DFT results

amorphous Al2O3 surface at a coverage of 7.2 F atoms per nm², surface Al atom (bonded to 2 F and 2 O, and to N of the adsorbate; 0.8 Å below the adsorbate-free surface's top heavy atom) beside intact adsorbed SiMe2(NMe2)2, adsorbed at a surface density of 0.90 × 10¹⁴ per cm² by r2SCAN on r2SCAN+rVV10 geometries (remark: one small patch, and a learned potential made the glass; the surface is metastable, as it has a lower form) => net Bader charge of the aluminum atom in the ground state 2.50 e, final-state partial charge on Al from Bader analysis, including the charge of the core hole 2.94 e
F-covered AlN(0001) (3 F per 4 topmost Al), surface Al atom (bonded to 3 N and F; 1.8 Å below the adsorbate-free surface's top heavy atom) beside intact adsorbed pyridine, adsorbed at a surface density of 1.00 × 10¹⁴ per cm² by r2SCAN on r2SCAN+rVV10 geometries (remark: the slab has an unscreened polarization field; a bond of the surface opens) => net Bader charge of the aluminum atom in the ground state 2.43 e, final-state partial charge on Al from Bader analysis, including the charge of the core hole 2.69 e